crystal & space group & theory & remark & result \\
\hline
Cu2TeI3Br3 & P1 & PBEsol+D3(BJ) & doubtful: this method may have relaxed the cell to another structure than the given one & volume 28 Å³ per atom \\
TlTaF6 & R-3m & evGW@r2SCAN & - & calculated smallest direct gap 10.31 eV \\